Relaxed structures from a DFT study of Ru on Mg's site in Mg3CdTe4 (P-43m)

They can include metastable forms and reference structures, such as a clean host or a free molecule. Learned potentials proposed many of the starting structures, and made any amorphous part.

A periodic cell (Cd6Mg17RuTe24, charge +1, net moment 3 μB), relaxed in HSE06:
48
Lattice="6.4584 -6.4584 6.4584 6.4584 -6.4584 -6.4584 6.4584 12.9167 0" pbc="T T T"
Cd 12.873 6.474 -6.377
Te 11.347 -1.642 -4.793
Te 8.091 1.671 -4.791
Te 11.29 4.781 -4.792
Te 8.057 -4.816 -4.632
Mg 9.78 0.071 -3.294
Mg 9.602 6.382 -3.296
Mg 9.787 -6.556 -3.194
Ru 6.46 -3.231 -3.223
Mg 12.98 3.202 -3.231
Te 4.856 -4.806 -1.819
Te 8.059 -1.649 -1.821
Te 11.298 -11.255 -1.586
Te 8.165 -8.138 -1.603
Te 11.345 -4.895 -1.618
Te 14.578 -1.635 -1.649
Te 11.317 1.642 -1.625
Te 4.758 1.677 -1.599
Te 8.068 4.805 -1.631
Cd 6.469 -6.468 -0.092
Mg 9.691 -3.269 -0.098
Mg 3.227 -3.196 -0.092
Cd 6.452 0.005 -0.086
Mg 16.151 -3.235 -0.01
Cd 12.918 -0.034 -0.011
Mg 9.69 3.223 -0.009
Cd 6.47 6.476 -0.01
Cd 12.967 -6.485 0.087
Mg 16.163 3.188 0.105
Mg 3.217 3.267 0.104
Te 8.059 -4.799 1.554
Te 4.858 -1.663 1.558
Te 11.227 -1.661 1.577
Te 8.112 1.57 1.588
Te 11.268 4.882 1.582
Te 8.151 8.106 1.58
Te 14.491 1.634 1.664
Te 11.32 -8.103 1.836
Mg 6.46 -3.231 3.228
Mg 12.858 -3.21 3.226
Mg 9.68 -0.041 3.238
Mg 6.52 3.176 3.229
Mg 12.856 3.273 3.225
Mg 9.704 6.491 3.238
Mg 9.587 -6.363 3.272
Te 11.267 1.621 4.813
Te 14.491 4.881 4.838
Te 8.082 -1.666 4.871

A periodic cell (Cd6Mg17RuTe24, charge +1, net moment 1 μB), relaxed in HSE06:
48
Lattice="6.4584 -6.4584 6.4584 6.4584 -6.4584 -6.4584 6.4584 12.9167 0" pbc="T T T"
Cd 6.423 -6.407 -6.366
Te 11.35 -1.64 -4.802
Te 8.083 1.646 -4.79
Te 11.299 4.807 -4.787
Te 8.126 -4.784 -4.639
Ru 6.46 -3.241 -3.355
Mg 9.703 -0.018 -3.282
Mg 9.676 6.47 -3.28
Mg 9.785 -6.531 -3.163
Mg 12.958 3.191 -3.226
Te 4.942 -4.637 -1.797
Te 7.965 -1.822 -1.808
Te 8.109 4.844 -1.652
Te 11.293 -11.258 -1.595
Te 8.132 -8.123 -1.609
Te 11.36 -4.893 -1.59
Te 14.576 -1.639 -1.65
Te 11.271 1.602 -1.649
Te 4.794 1.661 -1.61
Cd 6.48 -6.427 -0.084
Mg 9.692 -3.298 -0.06
Mg 3.22 -3.164 -0.053
Cd 6.441 -0.039 -0.082
Mg 16.152 -3.233 0.001
Cd 12.911 -0.031 -0.02
Mg 9.69 3.224 -0.019
Cd 6.475 6.475 -0.018
Cd 12.959 -6.52 0.095
Mg 16.141 3.185 0.071
Mg 3.245 3.271 0.065
Te 8.074 -4.816 1.598
Te 11.23 -1.656 1.582
Te 4.847 -1.649 1.6
Te 8.1 1.565 1.564
Te 11.28 4.887 1.563
Te 8.145 8.106 1.587
Te 14.491 1.633 1.653
Te 11.262 -8.138 1.837
Mg 6.46 -3.233 3.23
Mg 12.879 -3.198 3.226
Mg 9.674 -0.031 3.23
Mg 6.516 3.172 3.225
Mg 12.863 3.276 3.222
Mg 9.708 6.483 3.231
Mg 9.594 -6.388 3.3
Te 11.267 1.627 4.81
Te 8.086 -1.665 4.86
Te 14.475 4.884 4.863

A periodic cell (Cd6Mg17RuTe24, charge +3, net moment 1 μB), relaxed in DD-RSH-CAM:
48
Lattice="6.4584 -6.4584 6.4584 6.4584 -6.4584 -6.4584 6.4584 12.9167 0" pbc="T T T"
Te 11.317 -1.675 -4.797
Te 8.065 1.668 -4.768
Te 11.302 4.784 -4.766
Te 7.913 -4.657 -4.645
Mg 9.74 0.026 -3.339
Mg 9.631 6.429 -3.337
Ru 6.451 -3.225 -3.211
Mg 12.938 3.137 -3.229
Mg 9.699 -6.509 -3.133
Te 4.986 -4.664 -1.789
Te 7.929 -1.801 -1.788
Te 8.105 4.863 -1.653
Te 11.291 -4.853 -1.633
Te 14.573 -1.655 -1.632
Te 11.263 1.581 -1.648
Te 4.789 1.693 -1.618
Te 14.581 4.757 -1.62
Cd 13.08 -6.378 -0.066
Cd 19.214 -0.093 -0.063
Mg 9.681 3.222 -0.072
Mg 9.731 -3.321 0.028
Mg 16.144 -3.234 0.013
Mg 3.178 -3.148 0.022
Cd 12.934 -0.025 -0.024
Mg 16.133 3.101 -0.001
Mg 3.236 3.345 0
Cd 6.44 6.467 -0.024
Cd 6.342 0.095 0.063
Cd 13.026 6.345 0.066
Te 8.111 -4.85 1.635
Te 4.793 -1.62 1.639
Te 11.238 -1.63 1.584
Te 8.129 1.603 1.579
Te 11.23 4.845 1.579
Te 8.128 8.081 1.585
Te 14.508 1.666 1.662
Te 11.447 -8.259 1.802
Mg 6.452 -3.235 3.208
Mg 12.884 -3.146 3.225
Mg 9.706 0.005 3.217
Mg 6.525 3.194 3.225
Mg 12.833 3.252 3.222
Mg 9.658 6.446 3.218
Mg 9.669 -6.415 3.324
Te 4.826 -4.818 4.791
Te 8.085 -1.654 4.788
Te 11.252 1.64 4.829
Te 14.531 4.841 4.817

A periodic cell (Cd6Mg17RuTe24, charge +2), relaxed in DD-RSH-CAM with forces of up to 0.18 eV/Å left:
48
Lattice="6.4584 -6.4584 6.4584 6.4584 -6.4584 -6.4584 6.4584 12.9167 0" pbc="T T T"
Te 11.317 -1.66 -4.804
Te 8.07 1.66 -4.776
Te 11.288 4.799 -4.776
Te 7.909 -4.672 -4.661
Mg 9.701 -0.009 -3.309
Mg 9.662 6.47 -3.306
Ru 6.441 -3.218 -3.213
Mg 12.934 3.166 -3.227
Mg 9.667 -6.463 -3.143
Te 4.981 -4.672 -1.766
Te 7.915 -1.778 -1.768
Te 11.253 1.587 -1.658
Te 8.113 4.862 -1.66
Te 11.296 -4.856 -1.611
Te 14.565 -1.654 -1.637
Te 4.78 1.69 -1.604
Te 14.575 4.777 -1.607
Mg 9.681 3.223 -0.053
Cd 6.524 -6.504 0.024
Cd 13.024 -6.437 -0.009
Mg 9.691 -3.304 0.005
Mg 16.14 -3.232 0.016
Mg 3.204 -3.146 0.003
Cd 6.368 0.042 0.02
Cd 12.916 -0.024 -0.024
Cd 19.25 -0.013 -0.003
Mg 16.139 3.145 0.031
Mg 3.213 3.321 0.03
Cd 6.454 6.47 -0.024
Te 11.231 -1.641 1.588
Te 8.106 1.603 1.58
Te 11.247 4.851 1.585
Te 8.13 8.1 1.588
Te 8.107 -4.846 1.651
Te 4.78 -1.601 1.657
Te 14.5 1.659 1.657
Te 11.434 -8.224 1.791
Mg 6.445 -3.224 3.219
Mg 12.882 -3.167 3.231
Mg 9.696 0.008 3.214
Mg 6.502 3.189 3.228
Mg 12.855 3.268 3.233
Mg 9.663 6.453 3.218
Mg 9.681 -6.437 3.314
Te 8.057 -8.05 4.845
Te 4.805 -4.806 4.803
Te 8.091 -1.646 4.8
Te 11.257 1.645 4.825

A periodic cell (Cd6Mg17RuTe24, charge +1, net moment 5 μB), relaxed in DD-RSH-CAM:
48
Lattice="6.4584 -6.4584 6.4584 6.4584 -6.4584 -6.4584 6.4584 12.9167 0" pbc="T T T"
Cd 6.417 -6.413 -6.372
Te 8.1 1.646 -4.779
Te 11.285 4.81 -4.777
Te 8.121 -4.796 -4.653
Ru 6.457 -3.24 -3.365
Mg 9.699 -0.043 -3.284
Mg 9.685 6.5 -3.286
Mg 9.77 -6.535 -3.155
Mg 12.936 3.182 -3.232
Te 4.94 -4.642 -1.794
Te 7.969 -1.822 -1.805
Te 14.582 -1.654 -1.652
Te 11.259 1.592 -1.659
Te 8.129 4.861 -1.665
Te 11.276 -11.258 -1.594
Te 11.348 -4.89 -1.597
Te 4.81 1.665 -1.622
Te 14.571 4.789 -1.619
Cd 6.475 -6.421 -0.078
Cd 6.445 -0.047 -0.077
Mg 9.691 -3.305 -0.044
Mg 3.222 -3.159 -0.036
Mg 16.152 -3.233 0.013
Cd 12.91 -0.036 -0.025
Mg 9.69 3.225 -0.032
Cd 6.477 6.478 -0.025
Cd 12.969 -6.514 0.089
Mg 16.123 3.195 0.062
Mg 3.262 3.26 0.055
Te 8.073 -4.813 1.619
Te 4.847 -1.651 1.619
Te 11.226 -1.66 1.592
Te 8.115 1.568 1.567
Te 11.267 4.884 1.567
Te 8.143 8.109 1.595
Te 14.484 1.647 1.653
Te 4.894 4.804 1.656
Te 11.266 -8.124 1.816
Mg 6.458 -3.235 3.249
Mg 12.901 -3.185 3.224
Mg 9.682 -0.021 3.233
Mg 6.519 3.161 3.223
Mg 12.859 3.287 3.219
Mg 9.699 6.474 3.232
Mg 9.606 -6.387 3.306
Te 11.264 1.643 4.81
Te 8.101 -1.67 4.859
Te 14.487 4.879 4.859

A periodic cell (Cd6Mg17RuTe24, charge -1, net moment 3 μB), relaxed in DD-RSH-CAM:
48
Lattice="6.4584 -6.4584 6.4584 6.4584 -6.4584 -6.4584 6.4584 12.9167 0" pbc="T T T"
Te 8.097 -4.81 -4.809
Te 11.279 -1.628 -4.828
Te 8.091 1.632 -4.833
Te 11.289 4.821 -4.833
Mg 9.669 -6.446 -3.253
Ru 6.461 -3.233 -3.229
Mg 12.904 -3.231 -3.233
Mg 9.662 -0.015 -3.213
Mg 6.453 3.211 -3.23
Mg 12.923 3.237 -3.23
Mg 9.718 6.468 -3.213
Te 4.826 -4.816 -1.651
Te 8.096 -1.649 -1.653
Te 8.101 -8.102 -1.635
Te 11.273 -4.815 -1.641
Te 1.65 -1.65 -1.646
Te 14.557 -1.643 -1.641
Te 4.822 1.635 -1.632
Te 11.281 1.637 -1.644
Te 8.1 4.809 -1.648
Mg 9.711 -9.667 0.016
Cd 12.863 -6.487 0.016
Mg 3.264 -3.248 -0.019
Mg 9.656 -3.217 -0.018
Mg 16.149 -3.233 0.008
Cd 0.063 0.02 0.016
Cd 6.492 -0.035 -0.033
Cd 12.912 -0.006 0
Mg 3.21 3.204 0.015
Mg 9.689 3.224 0.002
Cd 6.473 6.452 -0.002
Cd 12.889 6.482 -0.034
Te 8.092 -4.828 1.639
Te 4.826 -1.637 1.639
Te 11.277 -1.645 1.639
Te 8.093 1.641 1.639
Te 14.559 1.623 1.632
Te 11.284 4.81 1.639
Te 8.102 8.096 1.639
Te 11.283 -8.111 1.651
Mg 9.71 -6.474 3.204
Mg 6.46 -3.232 3.228
Mg 9.681 -0.005 3.227
Mg 12.931 3.224 3.226
Mg 9.699 6.459 3.229
Te 8.096 -1.633 4.824
Te 11.283 1.633 4.819
Te 11.284 8.086 4.826

A periodic cell (Cd6Mg17RuTe24, charge -2, net moment 2 μB), relaxed in DD-RSH-CAM:
48
Lattice="6.4584 -6.4584 6.4584 6.4584 -6.4584 -6.4584 6.4584 12.9167 0" pbc="T T T"
Te 11.308 4.821 -4.865
Te 11.264 -1.624 -4.835
Te 7.974 -4.674 -4.682
Mg 9.631 -6.389 -3.327
Mg 12.886 -3.224 -3.232
Mg 9.683 0.044 -3.224
Mg 12.962 3.285 -3.233
Mg 9.699 6.409 -3.223
Ru 6.461 -3.233 -2.962
Te 11.271 -4.828 -1.654
Te 8.135 -1.595 -1.7
Te 14.557 -1.632 -1.654
Te 8.065 4.761 -1.651
Te 11.247 8.048 -1.699
Te 8.159 -8.089 -1.632
Te 4.764 1.622 -1.629
Te 11.317 1.686 -1.647
Mg 3.286 -3.266 -0.074
Mg 9.634 -3.2 -0.073
Cd 6.5 -0.045 -0.081
Cd 12.88 6.493 -0.081
Mg 16.149 -3.234 -0.002
Cd 12.911 0.002 0.002
Mg 9.691 3.225 0.015
Cd 6.473 6.442 -0.001
Mg 9.783 -9.634 0.059
Cd 12.77 -6.555 0.064
Cd 0.152 0.088 0.063
Mg 3.138 3.171 0.057
Te 8.101 -4.834 1.608
Te 14.529 -4.827 1.593
Te 11.274 -1.655 1.628
Te 4.817 -1.631 1.609
Te 8.08 1.645 1.644
Te 14.576 1.617 1.625
Te 11.298 4.807 1.646
Te 8.107 8.105 1.628
Te 11.404 -8.247 1.779
Mg 9.746 -6.531 3.131
Mg 12.876 -3.294 3.225
Mg 6.46 -3.232 3.2
Mg 9.663 -0.024 3.222
Mg 12.95 3.217 3.228
Mg 9.716 6.477 3.224
Te 8.111 -8.096 4.802
Te 4.846 -4.827 4.827
Te 8.074 -1.635 4.825
Te 11.281 1.621 4.805

A periodic cell (Cd6Mg17RuTe24, charge +4, net moment 2 μB), relaxed in DD-RSH-CAM:
48
Lattice="6.4584 -6.4584 6.4584 6.4584 -6.4584 -6.4584 6.4584 12.9167 0" pbc="T T T"
Te 11.327 -1.688 -4.784
Te 8.067 1.668 -4.739
Te 11.314 4.785 -4.737
Te 7.868 -4.657 -4.638
Mg 9.806 0.068 -3.359
Mg 9.575 6.388 -3.359
Ru 6.454 -3.223 -3.201
Mg 12.954 3.12 -3.226
Mg 9.771 -6.549 -3.105
Te 5.027 -4.674 -1.779
Te 7.895 -1.786 -1.779
Te 11.309 -4.824 -1.662
Te 14.599 -1.648 -1.614
Te 11.284 1.591 -1.633
Te 4.798 1.686 -1.636
Te 14.581 4.771 -1.639
Te 8.099 4.856 -1.638
Cd 13.141 -6.304 -0.127
Mg 9.69 3.225 -0.077
Mg 16.151 -3.234 0.03
Cd 12.95 -0.022 -0.025
Mg 16.092 3.072 -0.049
Mg 3.292 3.384 -0.048
Cd 6.437 6.464 -0.025
Mg 9.802 -3.329 0.059
Cd 6.315 0.16 0.125
Cd 13.065 6.286 0.126
Mg 9.577 9.784 0.058
Te 8.12 -4.83 1.613
Te 4.803 -1.64 1.619
Te 11.254 -1.606 1.594
Te 8.158 1.613 1.589
Te 11.22 4.838 1.589
Te 8.124 8.058 1.593
Te 14.513 1.682 1.67
Te 11.496 -8.251 1.807
Mg 6.462 -3.236 3.195
Mg 12.884 -3.129 3.231
Mg 9.713 0.008 3.227
Mg 6.573 3.215 3.223
Mg 12.803 3.23 3.22
Mg 9.666 6.445 3.225
Mg 9.614 -6.377 3.355
Te 4.841 -4.806 4.785
Te 8.081 -1.663 4.784
Te 11.244 1.635 4.848
Te 14.525 4.813 4.79
Cd 12.699 6.289 6.326

A periodic cell (Cd6Mg17RuTe24, charge -4, net moment 2 μB), relaxed in DD-RSH-CAM:
48
Lattice="6.4584 -6.4584 6.4584 6.4584 -6.4584 -6.4584 6.4584 12.9167 0" pbc="T T T"
Te 11.257 -1.624 -4.786
Te 11.299 4.829 -4.84
Te 8.009 -4.762 -4.747
Mg 9.68 -6.437 -3.331
Mg 12.96 3.282 -3.191
Mg 9.753 6.552 -3.246
Ru 6.261 -3.528 -3.133
Mg 12.861 -3.236 -3.141
Mg 9.544 -0.001 -3.083
Mg 6.575 3.019 -3.048
Te 8.004 -1.88 -1.805
Te 4.603 1.6 -1.688
Te 11.384 1.625 -1.661
Te 8.08 4.957 -1.708
Te 8.103 -8.039 -1.606
Te 11.182 -4.799 -1.591
Te 14.551 -1.599 -1.604
Te 11.148 8.07 -1.502
Cd 7.454 0.867 -1.054
Mg 9.333 2.92 -0.234
Mg 9.746 -9.62 0.013
Cd 12.764 -6.541 0.007
Mg 16.15 -3.237 -0.018
Mg 9.564 -3.142 -0.006
Cd 0.134 0.045 0.003
Cd 12.796 6.439 0.036
Mg 3.287 -3.13 0.09
Cd 12.869 -0.034 0.076
Mg 3.174 3.16 0.06
Cd 6.486 6.446 0.075
Te 14.557 -4.862 1.521
Te 11.133 4.655 1.546
Te 8.026 -4.847 1.645
Te 4.898 -1.514 1.586
Te 14.556 1.662 1.605
Te 11.365 -8.243 1.732
Te 11.309 -1.721 1.725
Te 8.114 8.126 1.687
Te 8.068 1.601 1.905
Mg 9.684 -6.557 3.119
Mg 6.365 -3.185 3.175
Mg 12.858 3.215 3.178
Mg 9.721 6.407 3.19
Mg 9.683 -0.068 3.316
Te 14.525 4.747 4.774
Te 11.267 8.055 4.816
Te 8.048 -1.697 4.858
Te 11.318 1.612 4.857

A periodic cell (Cd6Mg17RuTe24, charge -3, net moment 1 μB), relaxed in DD-RSH-CAM:
48
Lattice="6.4584 -6.4584 6.4584 6.4584 -6.4584 -6.4584 6.4584 12.9167 0" pbc="T T T"
Te 8.157 -4.916 -4.876
Te 8.102 1.594 -4.855
Te 11.294 4.82 -4.85
Te 11.165 -1.682 -4.702
Ru 6.587 -3.387 -3.42
Mg 6.504 3.203 -3.266
Mg 9.649 -6.448 -3.199
Mg 12.851 -3.235 -3.205
Mg 12.914 3.261 -3.193
Mg 9.818 6.523 -3.179
Mg 9.552 -0.086 -3.115
Te 8.214 4.757 -1.774
Te 4.911 -4.669 -1.726
Te 7.916 -1.759 -1.717
Te 4.839 1.667 -1.653
Te 11.286 -11.279 -1.61
Te 11.254 -4.815 -1.59
Te 14.532 -1.623 -1.637
Te 11.271 1.61 -1.628
Te 14.527 4.837 -1.57
Cd 6.375 -6.338 -0.053
Mg 9.587 -3.156 -0.059
Mg 3.305 -3.255 -0.007
Mg 16.136 -3.232 -0.006
Cd 6.489 -0.052 -0.049
Cd 0.064 -0.025 -0.024
Cd 12.909 0.006 0.027
Mg 3.209 3.202 0.04
Mg 9.69 3.241 -0.02
Cd 6.481 6.393 0.017
Mg 9.743 -9.616 0.061
Cd 12.823 -6.553 0.055
Te 11.257 -1.64 1.643
Te 14.585 1.624 1.638
Te 8.064 1.682 1.629
Te 11.27 4.846 1.634
Te 8.104 -4.811 1.656
Te 4.836 -1.617 1.683
Te 8.137 8.194 1.714
Te 11.353 -8.194 1.756
Mg 9.759 -6.484 3.18
Mg 6.468 -3.231 3.233
Mg 9.661 0.042 3.215
Mg 12.925 3.237 3.197
Mg 9.681 6.498 3.234
Te 8.146 -8.134 4.773
Te 8.107 -1.632 4.817
Te 11.236 1.707 4.751

A periodic cell (Cd6Mg17RuTe24, net moment 2 μB), relaxed in DD-RSH-CAM:
48
Lattice="6.4584 -6.4584 6.4584 6.4584 -6.4584 -6.4584 6.4584 12.9167 0" pbc="T T T"
Cd 6.468 -6.414 -6.359
Te 11.329 -1.635 -4.806
Te 8.092 1.666 -4.816
Te 11.287 4.783 -4.814
Te 8.107 -4.839 -4.629
Mg 9.751 0.059 -3.278
Mg 9.631 6.393 -3.277
Mg 9.77 -6.538 -3.197
Ru 6.46 -3.232 -3.228
Mg 12.975 3.226 -3.233
Te 8.105 -1.631 -1.823
Te 11.271 8.089 -1.822
Te 14.57 -1.635 -1.657
Te 11.293 -11.258 -1.585
Te 8.155 -8.135 -1.596
Te 11.332 -4.874 -1.61
Te 4.771 1.673 -1.594
Te 11.311 1.659 -1.641
Te 8.072 4.787 -1.644
Cd 6.44 -6.43 -0.108
Mg 3.262 -3.224 -0.1
Mg 9.656 -3.239 -0.103
Cd 6.485 -0.033 -0.105
Mg 16.149 -3.235 -0.018
Cd 12.907 -0.023 -0.012
Mg 9.691 3.225 0
Cd 6.478 6.466 -0.014
Mg 9.725 -9.693 0.114
Cd 12.913 -6.517 0.102
Mg 3.196 3.227 0.112
Te 8.064 -4.799 1.574
Te 4.856 -1.664 1.575
Te 11.233 -1.665 1.59
Te 8.101 1.588 1.6
Te 11.279 4.867 1.597
Te 8.146 8.115 1.593
Te 14.509 1.627 1.652
Te 11.271 -8.085 1.839
Mg 6.459 -3.232 3.229
Mg 12.863 -3.234 3.222
Mg 9.671 -0.039 3.233
Mg 6.491 3.185 3.227
Mg 12.886 3.265 3.224
Mg 9.709 6.491 3.234
Mg 9.609 -6.378 3.266
Te 11.271 1.623 4.801
Te 14.506 4.866 4.843
Te 8.086 -1.665 4.871

A periodic cell (Cd6Mg17RuTe24, net moment 4 μB), relaxed in DD-RSH-CAM:
48
Lattice="6.4584 -6.4584 6.4584 6.4584 -6.4584 -6.4584 6.4584 12.9167 0" pbc="T T T"
Cd 6.463 -6.457 -6.45
Te 8.094 -4.827 -4.788
Te 11.29 -1.636 -4.818
Te 8.095 1.638 -4.822
Te 11.284 4.813 -4.822
Mg 9.707 -6.469 -3.226
Ru 6.459 -3.232 -3.231
Mg 9.701 0.011 -3.238
Mg 12.936 3.232 -3.233
Mg 9.68 6.442 -3.237
Te 4.828 -4.828 -1.672
Te 8.095 -1.638 -1.674
Te 11.284 -11.275 -1.629
Te 8.113 -8.101 -1.631
Te 11.292 -4.825 -1.638
Te 14.566 -1.636 -1.644
Te 4.809 1.635 -1.629
Te 11.29 1.645 -1.641
Te 8.092 4.804 -1.643
Mg 9.696 -9.693 0.023
Cd 6.46 -6.46 -0.014
Cd 12.92 -6.47 0.007
Mg 3.243 -3.228 -0.022
Mg 9.678 -3.237 -0.021
Mg 16.149 -3.233 -0.005
Cd 6.463 -0.009 -0.014
Cd 12.916 -0.009 -0.008
Mg 3.225 3.228 0.023
Mg 9.69 3.225 0
Cd 6.468 6.455 -0.008
Te 8.09 -4.819 1.628
Te 4.829 -1.645 1.629
Te 11.271 -1.648 1.624
Te 8.101 1.626 1.633
Te 14.547 1.629 1.64
Te 11.279 4.825 1.633
Te 8.109 8.1 1.624
Te 11.284 -8.095 1.669
Mg 9.672 -6.452 3.232
Mg 6.459 -3.232 3.229
Mg 12.901 -3.239 3.225
Mg 9.683 -0.018 3.229
Mg 6.471 3.226 3.226
Mg 12.907 3.225 3.226
Mg 9.697 6.471 3.228
Te 8.097 -1.65 4.828
Te 11.275 1.627 4.816
Te 14.547 4.818 4.818

A periodic cell (Cd6Mg17RuTe24, charge +2, net moment 2 μB), relaxed in DD-RSH-CAM:
48
Lattice="6.4584 -6.4584 6.4584 6.4584 -6.4584 -6.4584 6.4584 12.9167 0" pbc="T T T"
Te 8.089 1.641 -4.768
Te 11.271 4.824 -4.764
Te 8.147 -4.721 -4.644
Ru 6.447 -3.244 -3.319
Mg 9.756 -0.005 -3.319
Mg 9.604 6.468 -3.313
Mg 9.785 -6.527 -3.151
Mg 12.915 3.188 -3.22
Te 4.834 -4.593 -1.784
Te 8.037 -1.849 -1.804
Te 11.255 -11.236 -1.616
Te 8.1 -8.098 -1.638
Te 11.361 -4.904 -1.586
Te 14.576 -1.651 -1.635
Te 11.259 1.596 -1.642
Te 4.805 1.652 -1.642
Te 8.099 4.858 -1.645
Cd 6.485 -6.435 -0.055
Cd 6.406 -0.018 -0.055
Mg 9.754 -3.336 0.006
Mg 16.142 -3.229 0.026
Mg 3.128 -3.113 0.019
Cd 12.914 -0.031 -0.019
Mg 9.679 3.228 -0.039
Mg 16.067 3.173 0.017
Mg 3.3 3.294 0.008
Cd 6.451 6.483 -0.016
Cd 13.015 -6.515 0.079
Cd 19.261 0.059 0.074
Te 8.064 -4.81 1.609
Te 4.83 -1.643 1.613
Te 11.242 -1.65 1.603
Te 8.113 1.559 1.555
Te 11.241 4.902 1.556
Te 8.109 8.109 1.614
Te 14.461 1.679 1.664
Te 4.9 4.779 1.667
Te 11.224 -8.185 1.84
Mg 6.448 -3.226 3.237
Mg 12.899 -3.183 3.228
Mg 9.683 -0.017 3.233
Mg 6.542 3.156 3.234
Mg 12.812 3.298 3.23
Mg 9.674 6.477 3.236
Mg 9.568 -6.378 3.315
Te 8.099 -1.674 4.842
Te 11.243 1.645 4.825
Te 14.447 4.905 4.865

A periodic cell (Cd6Mg17RuTe24, charge +1, net moment 3 μB), relaxed in DD-RSH-CAM:
48
Lattice="6.4584 -6.4584 6.4584 6.4584 -6.4584 -6.4584 6.4584 12.9167 0" pbc="T T T"
Cd 12.87 6.468 -6.384
Te 11.341 -1.641 -4.793
Te 8.093 1.676 -4.794
Te 11.287 4.775 -4.792
Te 8.088 -4.833 -4.645
Mg 9.781 0.077 -3.299
Mg 9.601 6.376 -3.299
Mg 9.791 -6.558 -3.184
Ru 6.46 -3.231 -3.225
Mg 12.978 3.204 -3.229
Te 4.828 -4.821 -1.809
Te 8.086 -1.636 -1.81
Te 14.579 -1.636 -1.652
Te 11.292 -11.254 -1.593
Te 8.165 -8.141 -1.603
Te 11.34 -4.882 -1.62
Te 11.314 1.65 -1.632
Te 4.761 1.68 -1.601
Te 8.068 4.797 -1.635
Cd 6.474 -6.473 -0.081
Mg 9.691 -3.268 -0.088
Mg 3.226 -3.197 -0.085
Cd 6.448 0.009 -0.077
Mg 16.151 -3.235 -0.014
Cd 12.915 -0.033 -0.013
Mg 9.691 3.224 -0.01
Cd 6.47 6.476 -0.012
Cd 12.972 -6.479 0.077
Mg 16.16 3.183 0.099
Mg 3.221 3.268 0.098
Te 8.066 -4.799 1.565
Te 4.854 -1.666 1.567
Te 11.229 -1.662 1.584
Te 8.112 1.581 1.592
Te 11.268 4.872 1.589
Te 8.151 8.113 1.588
Te 14.498 1.632 1.663
Te 11.289 -8.088 1.823
Mg 6.46 -3.232 3.228
Mg 12.859 -3.212 3.225
Mg 9.678 -0.038 3.234
Mg 6.518 3.183 3.227
Mg 12.86 3.265 3.224
Mg 9.704 6.489 3.235
Mg 9.586 -6.359 3.282
Te 11.263 1.623 4.807
Te 14.497 4.872 4.833
Te 8.088 -1.669 4.864

A periodic cell (Cd6Mg17RuTe24, charge +1, net moment 5 μB), relaxed in DD-RSH-CAM:
48
Lattice="6.4584 -6.4584 6.4584 6.4584 -6.4584 -6.4584 6.4584 12.9167 0" pbc="T T T"
Te 8.045 -4.791 -4.785
Te 11.3 -1.646 -4.81
Te 8.091 1.645 -4.802
Te 11.288 4.807 -4.801
Mg 9.708 0.006 -3.262
Mg 9.672 6.447 -3.262
Mg 9.702 -6.471 -3.196
Ru 6.458 -3.23 -3.231
Mg 12.932 3.2 -3.23
Te 4.875 -4.788 -1.671
Te 8.047 -1.677 -1.672
Te 8.113 -8.114 -1.632
Te 11.296 -4.832 -1.639
Te 14.573 -1.641 -1.64
Te 4.809 1.649 -1.631
Te 11.279 1.619 -1.641
Te 8.103 4.83 -1.643
Cd 6.499 -6.497 0.019
Cd 12.978 -6.439 -0.021
Mg 9.703 -3.268 0.001
Mg 3.217 -3.197 0.001
Mg 16.149 -3.233 0.003
Cd 6.424 0.028 0.019
Cd 12.925 -0.015 -0.012
Cd 19.322 -0.029 -0.02
Mg 9.69 3.225 -0.021
Mg 16.138 3.183 0.006
Mg 3.241 3.268 0.007
Cd 6.459 6.461 -0.012
Te 8.106 -4.834 1.637
Te 4.813 -1.631 1.639
Te 11.267 -1.643 1.614
Te 8.112 1.623 1.618
Te 14.538 1.639 1.648
Te 11.267 4.829 1.618
Te 8.112 8.094 1.614
Te 11.331 -8.128 1.671
Mg 6.46 -3.233 3.222
Mg 12.905 -3.207 3.228
Mg 9.695 -0.009 3.221
Mg 6.493 3.22 3.226
Mg 12.885 3.23 3.226
Mg 9.686 6.462 3.221
Mg 9.677 -6.449 3.263
Te 4.823 -4.817 4.811
Te 8.101 -1.651 4.809
Te 11.268 1.632 4.821
Te 14.542 4.824 4.817

A periodic cell (Cd6Mg17RuTe24, charge +3, net moment 1 μB), relaxed in DD-RSH-CAM:
48
Lattice="6.4584 -6.4584 6.4584 6.4584 -6.4584 -6.4584 6.4584 12.9167 0" pbc="T T T"
Te 8.081 1.651 -4.752
Te 11.287 4.799 -4.746
Te 8.073 -4.758 -4.622
Ru 6.454 -3.237 -3.315
Mg 9.784 0.021 -3.347
Mg 9.586 6.433 -3.342
Mg 12.933 3.147 -3.225
Mg 9.804 -6.569 -3.149
Te 4.93 -4.633 -1.789
Te 7.966 -1.82 -1.797
Te 11.275 -11.248 -1.627
Te 11.344 -4.887 -1.625
Te 14.59 -1.653 -1.629
Te 11.269 1.585 -1.637
Te 4.795 1.673 -1.646
Te 14.58 4.783 -1.646
Te 8.097 4.858 -1.645
Mg 9.681 3.223 -0.06
Cd 6.551 -6.533 0.013
Cd 13.073 -6.427 -0.006
Mg 9.782 -3.333 0.007
Mg 16.146 -3.236 0.026
Cd 12.942 -0.027 -0.022
Cd 19.215 -0.049 -0.007
Cd 6.357 0.061 0.012
Mg 16.091 3.142 0.005
Mg 3.284 3.308 0.003
Cd 6.433 6.467 -0.019
Mg 9.576 9.784 0.013
Te 8.077 -4.799 1.589
Te 4.831 -1.671 1.593
Te 11.246 -1.632 1.585
Te 8.131 1.572 1.564
Te 11.232 4.878 1.562
Te 8.116 8.081 1.595
Te 14.483 1.684 1.663
Te 4.886 4.762 1.668
Te 11.296 -8.16 1.851
Mg 6.455 -3.235 3.228
Mg 12.89 -3.155 3.22
Mg 9.694 -0.019 3.231
Mg 6.558 3.175 3.23
Mg 12.804 3.267 3.221
Mg 9.673 6.468 3.233
Mg 9.56 -6.35 3.323
Te 8.095 -1.681 4.829
Te 11.241 1.636 4.83
Te 14.475 4.871 4.825
